Calculated properties

When K2Sc2Se3 [#166] is calculated with r2SCAN, the ΔEf is -1.57 eV per atom.
When Ta6C5 [#166] is calculated with r2SCAN+D4, the bulk modulus B is 317 GPa.
When Li3Y13O10N6 [#123] is calculated with r2SCAN, the net magnetic moment μ is 0.00 μ_B/atom.
When X2-yttrium orthosilicate [#15] is calculated with r2SCAN, the net magnetic moment μ is 0.00 μ_B/atom.
When Zr4O5F [#111] is calculated with G₀W₀@r2SCAN, the Fermi-level band narrowing in r2SCAN-based single-shot GW is -6 %, the r2SCAN+G0W0 occupied QP bandwidth is 3.92 eV and the quasiparticle residue ZF at the Fermi surface in G₀W₀ starting from r2SCAN is 0.65.
In experiments on CaB2O4 (Pbcn), the formation enthalpy is -2077 kJ/mol, or -3.075 eV/atom (298 K). We ran LDA on CaB2O4 (calcium metaborate) [#173] and found that its ΔEf is -3.08 eV per atom.
We ran r2SCAN on Na2Pt3P [R-3m] and found that its average volume per atom is 16.3 A^3/atom.
When Li2Pd4As [#123] is calculated with r2SCAN, the minimum over directions of the r2SCAN phonon-limited resistivity ρ at 300 K is 27.65 μΩ-cm, the ρ_max/ρ_min over crystal directions in r2SCAN is 1.01, the phonon contribution to the resistivity at 77 K (Ziman formula, r2SCAN meta-GGA) is 5.39 μΩ-cm, the temperature coefficient of the phonon-limited resistivity at 300 K in r2SCAN is 0.353 % per K, the Drude momentum relaxation time at T = 300 K calculated with r²SCAN is 8.3 fs and the plasma energy ħω_p (r2SCAN) is 4.60 eV.
We ran r2SCAN on BaMgPt2O6 (0001) [#162] (remark: may be polar) and found that its γ_surf is 1.47 J/m2.
We ran r2SCAN+rVV10 on RuInGa2 [P-421m] and found that its shear modulus is 66 GPa and its Young's modulus is 166 GPa.
When Mg2SnGeN4 [#82] is calculated with r2SCAN, the shear modulus is 76 GPa and the Young's modulus is 194 GPa.
When GeAs2S [#31] is calculated with r2SCAN+rVV10, the average volume per atom is 22.4 A^3/atom.